Simulation summary

Within r2SCAN meta-GGA, the point defect Rh_Ge in alpha-quartz germanium oxide (space group P3₁21, no. 152) (remark: this charge state isn't settled) is found to have a closest rhodium–oxygen distance, charge state +3 of 1.68 Å, a distance of the Rh atom from the lattice site, charge +3 of 0.13 Å, a closest rhodium–oxygen distance, charge state -1 of 1.96 Å and a distance of the Rh atom from the lattice site, charge -1 of 0.11 Å.
Sn adatom at a close-packed Nb(110) step was studied in transition-state theory on RPBE with PBEsol's prefactor (remark: the same calculation in r2SCAN+rVV10 missed its lab check on barriers; the slab's magnetism may be an artefact), where its per-path rate constant for hopping along the foot of the step at 25 °C equals 2e+06 s⁻¹, its per-path rate constant for hopping along the foot of the step at 100 °C equals 3.3e+07 s⁻¹, its per-path rate constant for hopping along the foot of the step at 250 °C equals 7.8e+08 s⁻¹ and its per-path rate constant for hopping along the foot of the step at 400 °C equals 4.5e+09 s⁻¹.
the gas-phase ligand exchange ScHCl2 + BH3 → ScH2Cl + BH2Cl was studied in r2SCAN-D4//ωB97X-D3(BJ) (remark: not checked against measurements), where its ΔrH(298 K) equals 132.0 kJ/mol.
Within PBEsol on r2SCAN geometries, vacancy-assisted lanthanum migration in RuAl (ruthenium aluminide) (space group Pm3̄m, no. 221) (substitutional on the Al site, paired with an Al vacancy, chemical potentials limited by the elemental phases or spontaneous vacancy formation, competing compounds neglected) (remark: the same calculation in r2SCAN missed its lab check; a structure wasn't relaxed in its final electronic state; an upper bound; the vacancy wasn't relaxed in its final electronic state; diffusion in real samples may be far faster) is found to have an activation energy of diffusion with equilibrium vacancies, Ru-rich of 5.38 eV and an activation energy of diffusion with equilibrium vacancies, Al-rich of 6.63 eV.
(Mg, Ta)-codoped GaN in the rocksalt structure (4.17% and 2.08% of cation sites, respectively) (unstressed, disorder represented by a single Ga₄₅Mg₂TaN₄₈ quasirandom cell) was studied in r2SCAN+rVV10, where its effective coordination number of nitrogen equals 5.9 and its mean interatomic distance from N to its bonded neighbors equals 2.108 Å.
an extra C atom in amorphous Ti42C17N41 (in one cell, at the most stable site, with nearby atoms N 1.33, C 1.45, Ti 2.11, Ti 2.38, Ti 2.60, Ti 2.67 Å away, without zero-point energy) was studied in PBEsol on rescaled r2SCAN geometries (remark: not checked against measurements; a most stable site has a host atom moved to another place, and a lower one may have been missed; a learned potential made the glass), where its lowest-energy-site solution energy per atom vs. diamond equals -0.01 eV.
layered hexagonal (held flat) GaN with Sb on 16.7% of the cation sites (stress-free, one quasi-random Ga40Sb8N48 cell) was studied in r2SCAN+rVV10 (remark: not checked against measurements), where its energy relative to the wurtzite-type (B4) structure equals 384.2 meV per formula unit.
Within HSE06 hybrid DFT, Si on Y's site next to a vacancy of O in cubic Y2O3 (space group Ia-3) (charge +2, spin 1/2, on the Y site with 6 O at a mean 2.28 Å, about C1 symmetry, nucleus: Si with 4 O at 1.68 to 1.69 Å, part of the defect, 3.74 Å from the atom with the most spin) (remark: the isotropic part lacks core polarization) is found to have a ²⁹Si HFC Axx (principal value of smallest magnitude) of 2.51 MHz, a ²⁹Si A-tensor principal component of second-largest magnitude of 3.40 MHz and a silicon-29 hyperfine interaction along the principal axis of strongest coupling of 3.45 MHz.